Computed values

Q: What does PBEsol give for SnHgK₂Se₄ [I4̄2m, No. 121] (under 4 GPa)?
A: The computed E_g^dir is 1.613 eV.

Q: What does HISS give for MgCd2Hg3Te6 [P3m1]?
A: The computed E_g^dir is 0.920 eV.

Q: What does rVV10 give for PbSiO₄ [P2/c, No. 13] (keeping the SnSiO₄ lattice)?
A: The computed E_g^dir is 1.559 eV.

Q: What does HSE06 give for ordered AlAs₀.₂Sb₀.₈ [Imm2, No. 44]?
A: The computed E_g^dir is 1.585 eV.

Task: estimate the PBEsol result for CsBrF₂ [R3̄m, No. 166].
Answer: computed E_g^dir 3.205 eV

Q: What does CAM-B3LYP give for W₂InScO₈ [P3̄m1, No. 164] (under 8 GPa)?
A: The computed E_g^dir is 6.290 eV.

Task: estimate the GW (G0W0@PBE) result for Al₂GaP₃ [P3m1, No. 156] (uniaxially strained by +3% along [0001], zero transverse strain).
Answer: computed E_g^dir 2.770 eV

Q: What does DSH give for Au3VSe4 [P-43m] (+1.5% biaxial strain in the (110) plane, other dimensions held)?
A: The computed E_g^dir is 1.879 eV.

Q: What does HSE06 give for Cu₃N [Pm3̄m, No. 221] (uniaxial strain ∥ [111]: +3%)?
A: The computed E_g^dir is 1.491 eV, the strain energy per atom is 2.478 meV per atom and the tension-positive uniaxial stress is 1.946 GPa.
As measured, Cu3N (Pm-3m) has a smallest direct gap of 1.77 eV (direct Tauc gap, N-rich film sputtered in N2+Ar at 3.5 Pa, surface oxidised, transmission).

Q: What does HSE06 give for AlIn₃P₂As₂ [R3m, No. 160]?
A: The computed E_g^dir is 1.211 eV.

Task: estimate the GW (G0W0@HSE06) result for In₃AlSi₂S₂ [C2, No. 5].
Answer: computed E_g^dir 1.808 eV

Task: estimate the LAK result for ordered Cd₀.₇₅Zn₀.₂₅S [P4̄3m, No. 215].
Answer: computed E_g^dir 2.115 eV

Q: What does HSE06 give for MgO [R3m, No. 160]?
A: The computed E_g^dir is 5.231 eV.
Experimentally, MgO (Fm-3m) has a band gap of 8.0 eV (probably optical gap).

Q: What does PBEsol give for AlB₄N₅ [Imm2, No. 44]?
A: The computed E_g^dir is 3.095 eV.

Task: estimate the HISS+SOC result for ordered Mg₀.₇₅Zn₀.₂₅S [R3̄m, No. 166] (keeping the Mg₃ZnSe₄ lattice).
Answer: computed E_g^dir 3.341 eV

Q: What does HSE06 give for Zn₂GeSiN₄ [I4̄2m, No. 121] (uniaxial strain ∥ [001]: -1%)?
A: The computed E_g^dir is 3.314 eV.

Q: What does evGW0@r2SCAN give for InY₅N₆ [P2/m, No. 10] ((010)-plane biaxial strain: +2.4%, cell clamped out of plane)?
A: The computed E_g^dir is 1.258 eV.

Task: estimate the LAK result for HgCu₂Cl₂Br₂ [C2, No. 5].
Answer: computed E_g^dir 0.323 eV

Task: estimate the PBE0+SOC result for HgIn2PbCl4 [C2/m].
Answer: computed E_g^dir 3.020 eV

Task: estimate the HSE06 result for zinc blende InN.
Answer: computed E_g^dir 0.532 eV
When it is measured, the band gap is 0.61 eV (zincblende, direct).

Q: What does evGW0@r2SCAN give for ordered AlP₀.₈Sb₀.₂ [I4̄m2, No. 119]?
A: The computed E_g^dir is 1.849 eV.

Q: What does HSE06 give for YAg2GaS4 [I-4] (on the lattice of ScAg2GaS4)?
A: The computed E_g^dir is 2.942 eV.

Task: estimate the HSE06 result for ZnMg₃O₂S₂ [C2, No. 5].
Answer: computed E_g^dir 3.542 eV

Task: estimate the HSE06 result for two-layer pseudowollastonite (CaSiO₃) (uniaxial strain ∥ [001]: +1.2%).
Answer: computed E_g^dir 6.571 eV